Simulation summary

Compound	System	Functional	Highest occupied level relative to vacuum on the atom side [eV]	E_LUMO − E_vac (atom side) [eV]
lone rhenium atom on a free-standing one-layer 1H-WSe₂ membrane with a small pore of two neighbouring missing Se columns	adsorption minimum, periodically repeated 77-atom sheet	HSE06+rVV10 on r2SCAN+rVV10 geometries	-5.04	-4.24
Cs adatom on free-standing 1H-WS₂ monolayer with a WS_3 vacancy cut from the upper face, one W removed with three of its S neighbours	binding site reached from above, in-plane periodic sheet, 77 atoms per cell excluding the adatom	HSE06+rVV10 on r2SCAN+rVV10 geometries	-4.60	-3.88
one Zr atom on free-standing monolayer 1H-MoSe2 with one Mo vacancy	where it lands, in a periodic sheet of 80 atoms	HSE06+rVV10 on r2SCAN+rVV10 geometries	-4.61	-4.03
one Cd atom on free-standing monolayer 1T-HfSe2 with one Se vacancy in the upper face	where it lands from above, in a periodic sheet of 47 atoms	HSE06+rVV10 on r2SCAN+rVV10 geometries	-4.81	-4.54
single Zr atom on freestanding 1T-HfS₂ monolayer with one S vacancy in the top S layer	binding site reached from above, in-plane periodic sheet, 47 atoms per cell excluding the adatom	HSE06+rVV10 on r2SCAN+rVV10 geometries	-5.02	-4.35